First-principles data

Q: What does r2SCAN+U give for Cs₂NpBr₄Cl₂ [C2/m, no. 12]?
A: The number of electrons in occupied 5p states per Cs atom is 6.0, the barycentre of the filled part of the Cs 5p band referenced to the valence band edge Ev is -6.56 eV, the number of electrons in occupied 6d states per Np atom is 2.2, the number of electrons in occupied 5f states per Np atom is 3.8, the barycentre of the filled part of the Np 5f band referenced to the valence band edge Ev is -0.84 eV and the number of electrons in occupied 4p states per Br atom is 5.4.